Calculated properties

N3 Ta2 Zr1 (P6̄2m) / DFT (PBE) / N(E) within ~0.2 eV of EF 0.248 states/eV per atom
TaNbVN3 (P3m1), O substituting for N (next to 3 Ta and 3 V), 1 in 12 / DFT-LDA / cell parameter a 2.859 angstrom / lattice parameter c 8.318 angstrom / average nearest-neighbor distance at the 6-coordinate dopant site 2.162 angstrom / per-atom volume change ΔV/V0 0.197 %
Ba1 Bi1 Ga1 O2 Sr5 (P4/mmm) / DFT (PBE) / enthalpy of formation -1.39 eV per atom
Mo2 S3 Se5 W2 (P3m1), W_Mo× defect (next to 3 S and 3 Se), 36-atom supercell / GFN1-xTB (tight binding) / calculated largest spacing between adjacent energy levels near the Fermi level 0.743 eV / calculated E_LUMO − E_HOMO 0.743 eV
gamma-AlH₃, (010)-oriented surface, 7.3 Å thick / PBEsol+D3(BJ) (remark: doubtful: the cells may differ in a second way, such as a distortion that only some of them made, so their differences needn't come from the stated change) / VBM depth below vacuum 6.88 eV
Cd2SSe (P3m1), neutral Cd vacancy (next to 3 S and 1 Se), 36-atom cell, from the pure elements / PET-OMat-S (machine-learned potential) / energy of formation 3.29 eV
ordered ZnS₀.₇₅Se₀.₂₅ (Cm), (010)-oriented surface, 9.8 Å thick / r2SCAN+rVV10 (remark: doubtful: it includes the strain energy of another functional's geometry) / surface formation energy 0.63 J/m²
Mo1 Nb1 S4 (C2/m), 2D sheet, 2 ML / r2SCAN+rVV10 / vacuum work function 6.23 eV
Hf2CN (P4/mmm), neutral Hf vacancy (next to 2 C and 4 N), 32-atom cell / r2SCAN meta-GGA / mean outward displacement of first-shell atoms from the defect site 0.111 angstrom / maximum atomic displacement in the host lattice 0.116 angstrom
O1 Se1 Zr1 (P4/nmm), V_Zr× defect, 24-atom supercell / DFT (PBE) / calculated largest spacing between adjacent energy levels near the Fermi level 1.198 eV / calculated E_LUMO − E_HOMO 0.000 eV
NbSF2 (P4/mmm), Ta substituting for Nb, 25% Ta / DFT (PBEsol) / N(E) within ~0.4 eV of EF 0.457 states/eV per atom
Hg2 Mg1 S3 (P3m1) / r2SCAN meta-GGA / atomic volume 24.9 Å^3/atom